Computed values

[PBEsol (partly with r2SCAN force constants) + T-matrix] Si, Ru(Si), zero net charge (remark: not checked against measurements; from a small supercell, whose images affect the defect strongly): resonant phonon-scattering frequency = 2.4 THz
[HSE] polar orthorhombic (Pca21) HfO2 with Al on 6.25% of the cation sites and Nb on 6.25% of the cation sites, zero pressure, one Hf28Al2Nb2O64 SQS (remark: not checked against measurements): mean optical permittivity = 4.44
[HSE06 on r2SCAN+rVV10 geometries] non-polar Pbcn phase of Hf0.5Zr0.5O2 with 12.5% of the cations replaced by Sb and 3.12% of the O sites vacant for charge compensation, zero pressure, one Hf14Zr14Sb4O62 SQS (remark: not checked against measurements): energy relative to the polar Pca21 phase = 10.8 meV per formula unit
[scalar-relativistic MP2] an isolated pair of neutral Sr and Cd atoms, lowest electronic state found, relative to the separate atoms (remark: not checked against measurements): interaction energy (0.45 Å apart) = 3664.3 eV, interaction energy (0.5 Å apart) = 2663.6 eV, interaction energy (0.6 Å apart) = 1525.5 eV, interaction energy (0.7 Å apart) = 921.6 eV, interaction energy (0.8 Å apart) = 558.0 eV, interaction energy (0.9 Å apart) = 340.0 eV
[PBEsol on rescaled r2SCAN geometries (VASP)] cubic Al1 Sb1 (space group F-43m), Sb-site Sn at the (111) ISF, charge q = -1, vs. the same site in the bulk on the polar fault's lower-energy side (remark: not checked against measurements; uncertain by about 0.005 eV from the potential step across the fault): site energy (0.5 Å from the fault's middle towards the anion face, in hexagonal stacking) = 0.008 eV, site energy (3.1 Å from the fault's middle towards the cation face, in hexagonal stacking) = 0.005 eV, site energy (4.0 Å from the fault's middle towards the anion face, in cubic stacking) = 0.004 eV
[r2SCAN+rVV10] B-substituted Al0.67Sc0.33N in the layered hexagonal phase, kept flat, with B at 8.33% cation-site occupancy, pinned to the wurtzite polymorph's (0001) surface mesh, biaxial in-plane strain of -2%, cation disorder from a single Al28Sc16B4N48 SQS: volume per cation site = 20.81 Å³, c/a ratio = 1.494, mean in-plane stress (positive if tensile) = -23.1 GPa
[ωB97M-V//ωB97X-D3(BJ)] the gas-phase dissociation HOCH2CH2OH → CH2OH + CH2OH, parent molecule: ethylene glycol (remark: not checked against measurements): bond dissociation energy at 0 K = 3.57 eV
[HISS + transition-state theory with r2SCAN prefactors] V_O in amorphous Ga-Zn-O (Ga:Zn = 2:1 at. ratio), independent structural model 2 with 168 atoms (remark: a learned potential made the glass; not checked against measurements): log10 of the defect's diffusivity in cm²/s (at 100 °C, Fermi level at the conduction band minimum, with trapping at charge 0) = -40.5, log10 of the defect's diffusivity in cm²/s (at 200 °C, Fermi level at the conduction band minimum, with trapping at charge 0) = -31.8, log10 of the defect's diffusivity in cm²/s (at 300 °C, Fermi level at the conduction band minimum, with trapping at charge 0) = -26.2, log10 of the defect's diffusivity in cm²/s (at 400 °C, Fermi level at the conduction band minimum, with trapping at charge 0) = -22.2